Calculated properties

Co3MoW2 (Pmm2), at 1.5 GPa; r²SCAN+rVV10; DOS near EF (about ±0.2 eV): 1.065 states/eV per atom
MnWCaP2 (I-4m2); r²SCAN (remark: doubtful: it relaxed to a cell whose proportions differ from the given one's by over 8%); DOS near EF (about ±0.2 eV): 0.527 states/eV per atom; degree of spin polarisation around EF: 2.51 %; maximum atom-resolved spin moment: 3.192 Bohr magnetons
BiInCu2 (P4mm), on the lattice of Ni2InBi; GGA-PBEsol; DOS near EF (about ±0.2 eV): 0.317 states/eV per atom; Fermi velocity averaged over the Fermi surface: 10.02 10⁵ m/s
Pt6MoNb (P4/mmm); GGA-PBEsol; DOS near EF (about ±0.2 eV): 0.968 states/eV per atom; degree of spin polarisation around EF: 36.77 %; maximum atom-resolved spin moment: 1.473 Bohr magnetons
IrGe (Pnma), +5.4% shear strain between [100] and [001]; SCAN; DOS near EF (about ±0.2 eV): 0.505 states/eV per atom
Ni4PtFeMn4 (P4/m); PBEsol+SOC; DOS near EF (about ±0.2 eV): 0.805 states/eV per atom; maximum atom-resolved spin moment: 3.449 Bohr magnetons; maximum on-site orbital magnetic moment (absolute value): 0.065 Bohr magnetons
ScCr2Ge2 (I4/mmm); r²SCAN; DOS near EF (about ±0.2 eV): 0.395 states/eV per atom; maximum atom-resolved spin moment: 3.267 Bohr magnetons
LaGaPBi (C2221); WC (remark: doubtful); DOS near EF (about ±0.2 eV): 0.051 states/eV per atom